Calculated properties

compound, case, method, remark, avg. bond distance for Sr [Å], shortest Sr bond length [Å], effective co-ordination number of strontium, maximum strontium offset with respect to its site in the ideal structure [Å], avg. bond distance for La [Å], shortest La bond length [Å]
"Ruddlesden-Popper-type Sr₅Ti₄O₁₃ with 2 La and 2 Al substituting for Sr and Ti, respectively, per 2 formula units", "minimum-energy configuration among those examined, no residual stress, sp. gr. P-1", r²SCAN+rVV10, not checked against measurements; its symmetry isn't settled, 2.698, 2.477, 10.3, 0.05, 2.679, 2.575